Calculated properties

Crystal & Symmetry & Case & Theory & Remark & Result \\
\hline
GaIn$_{3}$N$_{3}$Sb & R3m, no. 160 & - & PBEsol+D3(BJ) & - & near-Fermi-level density of states (DOS, window half-width ≈ 0.2 eV) 0.139 states/eV per atom \\
Cu$_{2}$Ga$_{3}$La & P6/mmm, no. 191 & +1.6% equibiaxial strain in (10$\bar{1}$0) & optB88-vdW & - & near-Fermi-level density of states (DOS, window half-width ≈ 0.2 eV) 0.334 states/eV per atom; strain energy per atom 4.074 meV atom⁻¹; average in-plane stress (tensile positive) 2.282 GPa \\
CePt5 & P6/mmm & - & r²SCAN-L & - & near-Fermi-level density of states (DOS, window half-width ≈ 0.2 eV) 1.522 states/eV per atom; spin polarization around the Fermi energy 55.22 %; largest atomic spin magnetic moment 0.781 μB \\
BaMgPd2Al2 & P-3m1 & - & r2SCAN meta-GGA & - & near-Fermi-level density of states (DOS, window half-width ≈ 0.2 eV) 0.554 states/eV per atom \\
CuPtSn$_{2}$Sr & I$\bar{4}$m2, no. 119 & with the lattice vectors of SrCuPtGe$_{2}$ & r²SCAN+SOC & - & near-Fermi-level density of states (DOS, window half-width ≈ 0.2 eV) 0.412 states/eV per atom \\
CoNiZr$_{2}$ & P2$_{1}$/m, no. 11 & -1% equibiaxial strain in (001) & SCAN+rVV10 & - & near-Fermi-level density of states (DOS, window half-width ≈ 0.2 eV) 0.818 states/eV per atom \\
1T-nickel ditelluride & P$\bar{3}$m1, no. 164 & - & HSE06 hybrid DFT & - & near-Fermi-level density of states (DOS, window half-width ≈ 0.2 eV) 0.420 states/eV per atom; average v$_{F}$ 6.190 10⁵ m/s \\
PbSc$_{3}$ & P6$_{3}$/mmc, no. 194 & - & DFT-LDA & - & near-Fermi-level density of states (DOS, window half-width ≈ 0.2 eV) 2.000 states/eV per atom \\
Pt$_{3}$Si$_{2}$Sr & P6/mmm, no. 191 & with the lattice vectors of SrPt$_{3}$Ga$_{2}$ & rSCAN & - & near-Fermi-level density of states (DOS, window half-width ≈ 0.2 eV) 0.569 states/eV per atom \\
BaY$_{3}$ & P4/mmm, no. 123 & - & GGA-PBEsol & - & near-Fermi-level density of states (DOS, window half-width ≈ 0.2 eV) 1.663 states/eV per atom; average v$_{F}$ 2.630 10⁵ m/s; Drude ħω_p (rms average over x, y and z) 3.583 eV; ω$_{p}$ (basal plane) 4.001 eV; Drude plasma energy ħω_p along the c axis 2.548 eV; (ρλ)_avg over directions 12.95 10⁻¹⁶ Ω m² \\
alpha-tin & Fd$\bar{3}$m, no. 227 & -3% strain applied along the [110] axis & v2-sregTM & - & near-Fermi-level density of states (DOS, window half-width ≈ 0.2 eV) 0.046 states/eV per atom \\
HfNbCr4 & F-43m & - & r2SCAN meta-GGA & - & near-Fermi-level density of states (DOS, window half-width ≈ 0.2 eV) 0.556 states/eV per atom \\
In4NAs2Sb & P3m1 & - & GGA-PBEsol & - & near-Fermi-level density of states (DOS, window half-width ≈ 0.2 eV) 0.143 states/eV per atom \\
CaCu$_{2}$Ni & R3m, no. 160 & - & SCAN & - & near-Fermi-level density of states (DOS, window half-width ≈ 0.2 eV) 0.432 states/eV per atom; average v$_{F}$ 5.822 10⁵ m/s \\
Mg$_{2}$Si$_{2}$Sr & I4/mmm, no. 139 & - & r2SCAN meta-GGA & - & near-Fermi-level density of states (DOS, window half-width ≈ 0.2 eV) 0.239 states/eV per atom; Drude ħω_p (rms average over x, y and z) 2.572 eV; ω$_{p}$ (basal plane) 2.504 eV; Drude plasma energy ħω_p along the c axis 2.704 eV; basal-plane ρλ 42.98 10⁻¹⁶ Ω m² \\
MoS2 & R-3m & on the lattice of HfS2 & DFT-LDA & - & near-Fermi-level density of states (DOS, window half-width ≈ 0.2 eV) 0.932 states/eV per atom; average v$_{F}$ 1.886 10⁵ m/s; largest atomic spin magnetic moment 0.000 μB \\
CCoCuLa$_{2}$ & P4/mmm, no. 123 & - & HISS & - & near-Fermi-level density of states (DOS, window half-width ≈ 0.2 eV) 0.364 states/eV per atom \\
HfPtSe$_{3}$Te & P3m1, no. 156 & -0.75% equibiaxial strain in (0001) & LDA (VWN) & - & near-Fermi-level density of states (DOS, window half-width ≈ 0.2 eV) 0.161 states/eV per atom \\
IrNb$_{2}$Pt$_{5}$ & I4/mmm, no. 139 & ε = -3% along [100], all other strain components zero & GGA-PBEsol & - & near-Fermi-level density of states (DOS, window half-width ≈ 0.2 eV) 0.926 states/eV per atom; strain energy per atom 22.50 meV atom⁻¹; uniaxial tensile stress (negative in compression) -16.67 GPa \\
Au$_{4}$BP & P4/mmm, no. 123 & - & mBEEF & - & near-Fermi-level density of states (DOS, window half-width ≈ 0.2 eV) 0.423 states/eV per atom \\
AlInLa$_{2}$ & P4/mmm, no. 123 & - & HSE06 hybrid DFT & - & near-Fermi-level density of states (DOS, window half-width ≈ 0.2 eV) 0.311 states/eV per atom; average v$_{F}$ 5.092 10⁵ m/s; polycrystalline shear modulus in the Voigt-Reuss-Hill approximation 29.88 GPa; modulus of elasticity (Hill average) 75.37 GPa; second-order elastic constant C$_{11}$ 71.87 GPa; second-order elastic constant C$_{12}$ 43.20 GPa \\
GaGeInTe$_{3}$ & I4mm, no. 107 & - & SCAN+rVV10 & doubtful: the average over energy may be far from the value at the Fermi level itself, and can even change the other way & near-Fermi-level density of states (DOS, window half-width ≈ 0.2 eV) 0.330 states/eV per atom \\
PdCu6Ge & P-6m2 & - & HSE06 hybrid DFT & - & near-Fermi-level density of states (DOS, window half-width ≈ 0.2 eV) 0.236 states/eV per atom \\
INU & P4/nmm, no. 129 & - & LDA (VWN) & doubtful & near-Fermi-level density of states (DOS, window half-width ≈ 0.2 eV) 1.911 states/eV per atom; spin polarization around the Fermi energy 99.94 % \\
CaMgPt$_{2}$Sr & Imm2, no. 44 & with the lattice vectors of SrCaPt$_{2}$Ga & rev-vdW-DF2 & - & near-Fermi-level density of states (DOS, window half-width ≈ 0.2 eV) 0.408 states/eV per atom \\
AlC$_{2}$Hf$_{4}$Te & P$\bar{6}$m2, no. 187 & - & DFT-LDA & - & near-Fermi-level density of states (DOS, window half-width ≈ 0.2 eV) 0.205 states/eV per atom \\
CGeSi & P3m1, no. 156 & under 3 GPa pressure & r2SCAN meta-GGA & - & near-Fermi-level density of states (DOS, window half-width ≈ 0.2 eV) 0.173 states/eV per atom \\
SrLa2Hg3 & P4/mmm & +1.5% shear strain between [100] and [001] & PBEsol+D3(BJ) & - & near-Fermi-level density of states (DOS, window half-width ≈ 0.2 eV) 0.965 states/eV per atom; strain energy per atom 0.619 meV atom⁻¹; stress in shear 0.472 GPa \\
InIrRhTi & I$\bar{4}$m2, no. 119 & +1% equibiaxial strain in (001) & DFT-LDA & - & near-Fermi-level density of states (DOS, window half-width ≈ 0.2 eV) 0.303 states/eV per atom; average v$_{F}$ 6.036 10⁵ m/s; strain energy per atom 2.313 meV atom⁻¹; average in-plane stress (tensile positive) 2.730 GPa \\
In$_{2}$Pt & Fm$\bar{3}$m, no. 225 & -2.4% equibiaxial strain in (111) & BLYP & - & near-Fermi-level density of states (DOS, window half-width ≈ 0.2 eV) 0.455 states/eV per atom; average v$_{F}$ 9.409 10⁵ m/s; strain energy per atom 8.168 meV atom⁻¹; average in-plane stress (tensile positive) -2.314 GPa \\
1T-vanadium disulfide & P$\bar{3}$m1, no. 164 & +1.2% strain applied along the [11$\bar{2}$0] axis & r²SCAN-L & - & near-Fermi-level density of states (DOS, window half-width ≈ 0.2 eV) 0.401 states/eV per atom; average v$_{F}$ 1.626 10⁵ m/s; spin polarization around the Fermi energy 53.73 %; largest atomic spin magnetic moment 1.050 μB \\
NbPd & Pmma, no. 51 & with the lattice vectors of VPd & HSE06 hybrid DFT & - & near-Fermi-level density of states (DOS, window half-width ≈ 0.2 eV) 0.542 states/eV per atom; average v$_{F}$ 5.668 10⁵ m/s \\